crystal & space group & system & functional & remark & result \\
\hline
an O vacancy holding one H in amorphous InGaZnO4 of low density (5.24 g/cm³) & - & charge +1, with H bonded to Zn at 1.62 Å, Ga at 1.67 Å, and 2.49 Å from the nearest O & r2SCAN & a learned potential made the glass; this method's wavenumbers just missed their lab check & highest hydrogen mode frequency, harmonic 1901 cm^-1; H Bader charge -0.46 e \\
amorphous Al$_2$O$_3$/amorphous InGaZn$_4$O$_7$ heterostructure & - & Ga atom (bonded to 5 O at 1.84 to 2.01 Å; 4.6 Å into the amorphous InGaZn4O7 from the interface) in a stack & r2SCAN ΔSCF on HSE06 geometries & atoms' shifts narrowly missed their lab check; one small model of the interface & Ga 2p core-level shift with respect to the mean binding energy in the a-InGaZn$_4$O$_7$ interior -0.11 eV \\
amorphous Al$_2$O$_3$ surface bearing 7.2 OH groups per nm² & - & reaction W(CO)6 → W(CO)5* + CO, surface cell area 1.11 nm² & r2SCAN+rVV10 & one patch of a glass that a learned potential made; other bonds change too; the slab has a lower form & W-O distance of the bond formed in the reaction, in the product geometry 2.24 Å \\
the gas-phase oxidative addition Ni(PF3)3 + SiH2Cl2 → NiH(SiHCl2)(PF3)3 & - & - & ωB97X-D3(BJ) & the bond is only partly broken in the product & interatomic distance of the former Si–H bond in the product 1.65 Å; Mayer bond order of the broken Si-H bond in the product 0.52; Ni–Si internuclear separation for the product's new bond 2.30 Å; Mayer bond index for the Ni-Si bond formed in the product 0.60; Ni–H internuclear separation for the product's new bond 1.54 Å; Mayer bond index for the Ni-H bond formed in the product 0.43 \\
Al1 N1 & - & As substituting for Al (AsAl), charge -3, spin 1/2, about C1 symmetry, nucleus: Al with 4 N at 1.87 to 1.95 Å and 1 As at 2.52 Å, 2.52 Å from the atom with the most spin & HSE06 & this charge is never the stable one & ²⁷Al nuclear quadrupole coupling constant (NQCC) -4.62 MHz; nuclear quadrupole coupling asymmetry η 0.41; integrated spin magnetization in the atom's Voronoi volume 0.088 electrons; N$_s$↑ − N$_s$↓ in the atom's PAW sphere 0.003 electrons; integrated p spin density inside the atomic PAW sphere 0.017 electrons; atomic d spin population ρ$_d$ (PAW sphere) 0.014 electrons \\
SiCl$_4$/Mo(110), clean surface & - & molecular adsorbate, areal density 0.89 nm⁻² & r2SCAN+rVV10 & at best metastable, as a reacted form is lower in r2SCAN+rVV10 & adsorbate net charge from Bader analysis -0.17 e; work function change upon adsorption -0.89 eV \\
Zr5NiSb3 & P63/mcm & r2SCAN structure & LAK + Boltzmann transport with a constant mean free path & not checked against measurements & transverse orbital magnetoresistance ratio averaged over three axes for field times mean free path of 100 T nm 3.4 %; transverse orbital magnetoresistance ratio averaged over three axes for field times mean free path of 1000 T nm 92 %; relative resistivity change from orbital motion in a longitudinal magnetic field, averaged over three axes at Bℓ = 100 T nm 1.6 %; relative resistivity change from orbital motion in a longitudinal magnetic field, averaged over three axes at Bℓ = 1000 T nm 23 % \\
In1 La1 Ni1 & P$\bar{6}$2m & cell and coordinates from the r²SCAN meta-GGA & r2SCAN & - & resistivity–mean free path product for transport along a, constant-λ approximation 22.4 ×10⁻¹⁶ Ω m²; ρλ along the c axis at constant λ 10.9 ×10⁻¹⁶ Ω m²; product of bulk resistivity and electron mean free path ρ$_{0λ}$ (constant λ, conductivity averaged over directions) 16.6 ×10⁻¹⁶ Ω m² \\
gas-phase reaction Ga(acnac)3 → Ga(acnac)2 + acnac & - & acnac: 4-methylamino-3-penten-2-onato & a collision-limit estimate on ωB97M-V//PBE0-D3(BJ) & not checked against measurements; the program warned about an electronic state & upper-limit estimate of log10(k$_∞$ / s⁻¹) at T = 200 °C -22.1; upper-limit estimate of log10(k$_∞$ / s⁻¹) at T = 300 °C -14.4; upper-limit estimate of log10(k$_∞$ / s⁻¹) at T = 400 °C -8.9 \\
CuBe & Pm-3m & - & PBEsol + Boltzmann transport & the same calculation in r2SCAN missed its lab check & phonon-limited electron mean free path at 295 K, calculated as ρλ divided by the phonon-limited resistivity 15.8 nm; current-weighted average mean free path of electrons at 295 K 16.5 nm \\
O1 Zn1 & - & vacancy on O's site, defects of charge +2 at 1×10²⁰ cm⁻³, no scattering by free electrons or holes, mean over crystal directions & PBEsol (partly with r2SCAN force constants) + T-matrix and Boltzmann transport & the same calculation in r2SCAN missed its lab check on dopants that give free carriers; the defect's scattering is probably a little low; a lower structure may have been missed; this charge state may not be the stable one & lattice thermal conductivity at 300 K with a boundary scattering length of 20 nm 7.92 W m⁻¹ K⁻¹; lattice thermal conductivity at 300 K with a boundary scattering length of 100 nm 13.2 W m⁻¹ K⁻¹; lattice thermal conductivity at 300 K with a boundary scattering length of 1000 nm 19.5 W m⁻¹ K⁻¹ \\
cyclo[CH(SiCl$_2$)CHCHCHCH](a) → Cp(a) + SiCl$_2$(a) step on a NiSi$_2$(111) slab with Si termination & - & - & rev-vdW-DF2 & not checked against measurements & reaction energy relative to isolated adsorbed species, without coadsorbate interactions 0.69 eV \\